Computed values

ZnF2(110) facet, ligand transfer F* + SiCl3(CH3) → Cl* + SiFCl2(CH3), which hands Cl to a top Zn atom (originally bonded to 5 F), 1.65 nm^2 surface supercell by RPBE//r2SCAN+rVV10 (remark: r2SCAN+rVV10 missed its lab check on barriers; a more strongly bound state lies off this path) -> overall barrier (largest rise from any state to a later one, desorption included) 1.00 eV
B diffusing outward at the W(110) surface, 1.8 at./nm² of B, subsurface-to-surface migration between the most stable sites, starting depth up to 2.15 Å by r2SCAN+rVV10 on rescaled rev-vdW-DF2 geometries (remark: not checked against measurements; a lower route may have been missed) -> overall barrier (without zero-point energy) 1.44 eV
hydroxylated monoclinic HfO2(-111), with 2.3 terminal OH and 2.3 bridging OH per nm², reaction O-H* + Ta(NtBu)(NEt2)3 → O-Ta(NtBu)(NEt2)2* + HNEt2 (first ligand exchange), 1.31 nm² cell by r2SCAN+rVV10 (remark: this method missed its lab check on barriers; the path ends above the lowest product, and the step's own rise may be far lower) -> overall barrier (largest rise from any state to a later one, desorption included) 1.28 eV
six-coordinate site of α-AlF3(01-12), ligand transfer F* + Ga(CH3)3 → CH3* + GaF(CH3)2, which hands CH3 to a top Al atom (originally bonded to 6 F), 1.92 nm^2 surface supercell by ωB97M-V//r2SCAN+rVV10 (remark: r2SCAN+rVV10 missed its lab check on barriers; a higher saddle may lie on the way; a more strongly bound state lies off this path; the barrier may be largely the molecule's release from another site; the saddle may be that of another motion) -> overall barrier (largest rise from any state to a later one, desorption included) 2.29 eV
B diffusion into the Mo(111) surface, B coverage 1.9 atoms/nm², from the most stable surface site to the most stable subsurface site up to 2.15 Å deep by r2SCAN+rVV10 on rescaled rev-vdW-DF2 geometries (remark: not checked against measurements; a whole plane shifted sideways, so it may depend on the slab's size) -> overall barrier (without zero-point energy) 2.63 eV
amorphous HfF4, ligand transfer F* + Al(CH3)3 → CH3* + AlF(CH3)2, which hands CH3 to a top Hf atom (originally bonded to 6 F), 1.39 nm^2 surface supercell by RPBE//r2SCAN+rVV10 (remark: r2SCAN+rVV10 missed its lab check on barriers; a higher saddle may lie on the way; a lower path may exist; a more strongly bound state lies off this path; one site of one small amorphous model) -> overall barrier (largest rise from any state to a later one, desorption included) 0.64 eV
adsorbate-free GaAs(110), etch step *Ga + *AsH2 + HBr(g) → *Ga-Br + AsH3(g) (HBr turning AsH2 into AsH3; once the site has reacted with 2 HBr), supercell cross-section 1.35 nm² by r2SCAN+rVV10 (remark: not checked against measurements; a better way to the gas may need less; the barrier may be largely the molecule's release from another site) -> overall barrier (largest rise from any state to a later one, desorption included) 1.03 eV
H-covered Si0.25Ge0.75(001)-2×1, strained to the lattice of Si (−3.0%), reaction H* + H* → H2(g) (recombinative desorption) at neighbouring atoms of two dimers in one row (Si-H and Si-H), slab area 2.36 nm² per cell by rev-vdW-DF2//r2SCAN+rVV10 (remark: r2SCAN+rVV10 missed its lab check on barriers; one random arrangement of the alloy) -> overall barrier (largest rise from any state to a later one, desorption included) 2.27 eV
outward fluorine transport at the MoSi2(112) surface (tetragonal phase, Si termination), 9.7 F/nm² adlayer (8/cell), weakest-bound atom, 2.15–4.3 Å deep → subsurface ≤ 2.15 Å deep, most stable site of each range, rest on the surface by BEEF-vdW on rescaled rev-vdW-DF2 geometries (remark: not checked against measurements; a whole plane shifted sideways, so it may depend on the slab's size; a lower route may have been missed) -> overall barrier (without zero-point energy) 0.54 eV
Ge(100) 2×1 with both atoms of every dimer bearing one H, etch step (*Ge)GeBr3 + Br(g) → *Ge• + GeBr4(g) (Br• breaking the last Ge-Ge back bond; once the site has reacted with 2 HBr), 1.28 nm^2 surface supercell by HSE06-D3(BJ)//r2SCAN+rVV10 (remark: this method missed its lab check on barriers; a barrierless path may exist; a structure isn't fully relaxed; its electronic state is in doubt; semilocal DFT tends to lower or remove radicals' barriers) -> overall barrier (largest rise from any state to a later one, desorption included) 0.71 eV
inward C diffusion at the FM Co(0001) surface, C coverage 2.1 atoms/nm², from the most stable surface site to the most stable subsurface site up to 2.15 Å deep by RPBE on rescaled rev-vdW-DF2 geometries (remark: the same calculation in rev-vdW-DF2 missed its lab check) -> overall barrier (without zero-point energy) 1.06 eV
inward hopping of O atoms at the CoAl(110) surface with Al/Co termination, weakest-bound atom of a 4.4 atoms/nm² O adlayer (3 per supercell), from its preferred adsorption site to its preferred subsurface site in the top 2.15 Å, others still adsorbed by rev-vdW-DF2 (remark: not checked against measurements; a lower route may have been missed; the saddle leads to a state with another adatom moved) -> overall barrier (without zero-point energy) 2.19 eV, zero-point correction to the barrier -0.02 eV, rate prefactor (300 °C) 7.4e+12 s⁻¹
outward diffusive transport of C at the mixed Al–Ru termination of RuAl(110), 1.3 C nm⁻², initial state: lowest-energy site 2.15–4.3 Å deep, final state: lowest-energy site ≤ 2.15 Å deep by RPBE on rescaled rev-vdW-DF2 geometries (remark: not checked against measurements) -> overall barrier (without zero-point energy) 1.29 eV
S diffusing outward at the Ru(10-11) surface, 1.5 S nm⁻², emergence from the most stable subsurface site (2.15–4.3 Å deep) to the most stable surface site by rev-vdW-DF2 (remark: not checked against measurements; a host atom moved far off its site; the saddle leads to a state with a displaced host atom) -> overall barrier (without zero-point energy) 0.41 eV, zero-point correction to the barrier -0.02 eV, rate prefactor (300 °C) 7.1e+12 s⁻¹
NH2/NH-terminated β-Si3N4(0001) (6.0 and 6.0 nm⁻², respectively), etch step (*N)2(*NH)Si(NH2) + HF(g) + HF(g) → (*N)(*NH)SiF(NH2) + *NH + HF(g) (HF breaking the Si-N back bond (to *N), with a second HF as the proton's relay), 1.50 nm^2 surface supercell by RPBE//r2SCAN+rVV10 (remark: r2SCAN+rVV10 missed its lab check on barriers; a better way to the gas may need less; a higher saddle may lie on the way; the saddle covers only a later part of the step) -> overall barrier (largest rise from any state to a later one, desorption included) 2.26 eV
α-Al2O3(0001) hydroxylated to 15.3 bridging OH/nm², reaction O-H* + O-Al(OH)2* → (O)2Al(OH)* + H2O (condensation; following O-H* + AlMe3 → O-AlMe2* + CH4 and then O-AlMe2* + H2O → O-AlMe(OH)* + CH4 and then O-AlMe(OH)* + H2O → O-Al(OH)2* + CH4; the grafted Al is bonded to one O and one OH of the surface), slab area 1.37 nm² per cell by r2SCAN+rVV10 (remark: not checked against measurements; the path ends above the lowest product, and the step's own rise may be far lower) -> overall barrier (largest rise from any state to a later one, desorption included) 1.03 eV
outward diffusion of S at the Si-terminated TaSi2(10-12) surface, 1.0 S atoms/nm², from its most stable site up to 2.15 Å deep to that on the surface by BEEF-vdW on rescaled rev-vdW-DF2 geometries (remark: not checked against measurements; a host atom moved far off its site; metastable, as a structure with a displaced host atom lies over 1 eV lower; a lower route may have been missed) -> overall barrier (without zero-point energy) 0.51 eV
F diffusion into the Pd(111) surface, 1.7 F atoms/nm², from the most stable surface site to the most stable site 2.15–4.3 Å below the surface by RPBE on rescaled rev-vdW-DF2 geometries (remark: not checked against measurements; the saddle leads to a state with a displaced host atom) -> overall barrier (without zero-point energy) 3.14 eV
α-cristobalite SiO2(101) surface with 4.9 single silanol groups/nm², reaction O-H* + ZrCp(NMe2)3 → O-Zr(NMe2)3* + CpH (first ligand exchange), slab area 1.63 nm² per cell by rev-vdW-DF2//r2SCAN+rVV10 (remark: r2SCAN+rVV10 missed its lab check on barriers; a barrierless path may exist; a higher saddle may lie on the way; includes a rearrangement after desorption) -> overall barrier (largest rise from any state to a later one, desorption included) 0.80 eV
H-covered Si(100)-(2×1) at 1 ML (one H per dimer atom), reaction Si-H* + Co(iPr-amd)2 → Si-Co(iPr-amd)* + HiPr-amd (ligand exchange on a hydrogen-ended surface; iPr-amd = N,N'-diisopropylacetamidinato), periodic surface cell, 1.18 nm² by RPBE//r2SCAN+rVV10 (remark: not checked against measurements) -> overall barrier (largest rise from any state to a later one, desorption included) 2.86 eV
Ti(0001) with 0.8 Br per nm² on its terrace, etch step *Ti + *Br → TiBr(g) (the Ti is an adatom, and takes Br from the terrace), 1.19 nm² cell by r2SCAN+rVV10 (remark: not checked against measurements; r2SCAN+rVV10's magnetism here may be an artefact; the open-shell product is less sure; the saddle may be that of another motion) -> overall barrier (largest rise from any state to a later one, desorption included) 4.59 eV
outward diffusive transport of F at the mixed Ni–Si termination of NiSi(111), lattice parameters b < a < c, adsorbed F at 5.2 atoms/nm² (4 per cell), the weakest-bound one taken from its lowest-energy site up to 2.15 Å deep to its lowest-energy surface site, others left on the surface by RPBE on rescaled rev-vdW-DF2 geometries (remark: not checked against measurements; metastable, as a structure with another adatom moved lies lower; a whole plane shifted sideways, so it may depend on the slab's size; the saddle leads to a state with another adatom moved) -> overall barrier (without zero-point energy) 0.20 eV
surface-fluorinated monoclinic ZrO2(-111) (F coverage: 18.0 atoms/nm²), ligand transfer F* + TiCl4 → Cl* + TiFCl3, which hands Cl to a top Zr atom (originally bonded to 5 F and 3 O; already with 1 Cl in place of as many F), 1.33 nm^2 surface supercell by r2SCAN+rVV10 (remark: this method missed its lab check on barriers; a more strongly bound state lies off this path; the ligand ends on another atom; the saddle may be that of another motion; the starting surface has a lower form; the surface is metastable, as it has a lower form) -> overall barrier (largest rise from any state to a later one, desorption included) 0.60 eV
fluorinated w-ZnO(10-10) (11.9 F/nm²), ligand transfer F* + SiCl3(CH3) → Cl* + SiFCl2(CH3), which hands Cl to a top Zn atom (originally bonded to 4 F and 1 O), 1.34 nm^2 surface supercell by r2SCAN+rVV10 (remark: this method missed its lab check on barriers; a more strongly bound state lies off this path; the surface is metastable, as it has a lower form) -> overall barrier (largest rise from any state to a later one, desorption included) 0.54 eV
outward diffusion of O at the Si/Ti-terminated C54-TiSi2(131) surface, axes a < b < c, the most weakly bound atom of an adsorbed layer of 9.5 O atoms/nm² (7 per cell), with the others left on the surface, from its most stable site up to 2.15 Å deep to that on the surface by BEEF-vdW on rescaled rev-vdW-DF2 geometries (remark: not checked against measurements) -> overall barrier (without zero-point energy) 0.59 eV
F diffusion into the Nb(110) surface, 1.6 × 10¹⁴ F atoms/cm², migration from the most favorable site no deeper than 2.15 Å to the most favorable one 2.15–4.3 Å deep by r2SCAN+rVV10 on rescaled rev-vdW-DF2 geometries (remark: not checked against measurements; a lower minimum on the outer side makes the barrier from there higher) -> overall barrier (without zero-point energy) 0.01 eV
inward diffusion of F at the N-terminated ε-TaN(10-11) surface, weakest-bound atom of a 4.8 atoms/nm² F adlayer (4 per supercell), from its preferred adsorption site to its preferred subsurface site in the top 2.15 Å, others still adsorbed by RPBE on rescaled rev-vdW-DF2 geometries (remark: not checked against measurements; the saddle leads to a state with a displaced host atom) -> overall barrier (without zero-point energy) 4.27 eV